Task: estimate the rev-vdW-DF2//r²SCAN+rVV10 result for the reaction ZrCp(NMe2)3 → Zr(C5H5)(NMe2)2* + NMe2* (ZrCp(NMe2)3 = (cyclopentadienyl)tris(dimethylamido)zirconium) at a full inhibitor layer of butanethiol (bound by BuSH → C4H9S* + ½ H2; 6.1 per nm²) on bare W(110) (1.48 nm² cell) (remark: not checked against measurements; a surface atom is drawn up, over an unknown barrier; from a constrained structure, not a true saddle).
Answer: ΔE$_{TS}$ (vs. separated reactants) 9.66 eV, energy barrier with respect to the adsorbed state 10.10 eV and change in transition-state energy due to the inhibitor (inhibited − uninhibited, most favorable site on each) 12.33 eV

Q: What does r²SCAN+rVV10 give for the reaction [C6H5O]* + MoO2Cl2 → Cl* + [C6H5O]MoO2Cl at a full inhibitor layer of phenol (bound by phenol + OH* → C6H5O* + H2O; 4.1 per nm²) on OH-terminated amorphous SiO$_2$ (4.1 OH nm⁻²) (1.45 nm² supercell) (remark: one patch of a glass that a learned potential made; the slab has a lower form)?
A: The Bader atomic charge of the Si atom taking part in the reaction, at the transition state is 3.28 e, the Bader atomic charge of the O atom taking part in the reaction, at the transition state is -1.22 e, the Bader atomic charge of the Mo atom taking part in the reaction, at the transition state is 2.53 e and the Bader atomic charge of the Cl atom taking part in the reaction, at the transition state is -0.71 e.

Q: What does transition-state theory on optB88-vdW//r²SCAN+rVV10 give for Mo(CO)6 adsorbed on a full inhibitor layer of bis(dimethylamino)dimethylsilane (bound by SiMe2(NMe2)2 → SiC4H12N* + C2H6N*; 1.1 per nm²), less one molecule per cell, on clean TiN (100) facet (1.78 nm² supercell, gas pressure 10 Pa) (remark: not checked against measurements; its electronic state is in doubt; with estimated vibrations)?
A: The log₁₀ of the equilibrium fractional surface coverage of the undissociated molecule at 250 °C, reactions excluded is -0.2.

Q: What does transition-state theory on HSE06-D3(BJ)//r²SCAN+rVV10 give for the reaction O-H* + InCp → O-In* + CpH (InCp = (cyclopentadienyl)indium) on OH-terminated amorphous HfO$_2$ (6.7 OH nm⁻²) (1.19 nm² supercell, gas pressure 10 Pa) (remark: r2SCAN+rVV10 missed its lab check on sticking probabilities; one patch of a glass that a learned potential made)?
A: The Arrhenius activation energy at 250 °C, relative to the adsorbed state is 0.81 eV, the log10 of the surface reaction rate constant relative to the adsorbed state, k in s⁻¹, T = 250 °C is 4.1, the log10 of the backward rate constant (s⁻¹) at 250 °C is 7.6 and the base-10 logarithm of the reactive sticking coefficient, 250 °C is -2.9.

Q: What does optB88-vdW//r²SCAN+rVV10 give for the reaction C2H5S* → C2H5* + S* at a full inhibitor layer of diethyl disulfide (bound by Et2S2 → 2 C2H5S*; 2.5 per nm²) on bare Ru(0001) surface (1.57 nm² supercell) (remark: r2SCAN+rVV10 missed its lab check on layers' densities and losses)?
A: The barrier height is 0.52 eV.

Task: estimate the r²SCAN+rVV10 result for the reaction HfCl4 → HfCl3* + Cl* at a full inhibitor layer of 1,2-ethanedithiol (bound by ethanedithiol → C2H5S2* + ½ H2; 6.1 per nm²), less one molecule per cell, on bare Cu(111) surface (1.48 nm² supercell) (remark: a surface atom is drawn up, over an unknown barrier; an unconfirmed saddle; the reference layer relaxed to a lower form).
Answer: TS bond length of the reacting Hf–Cl pair 3.52 Å and TS bond length of the reacting Cl–Cu pair 2.36 Å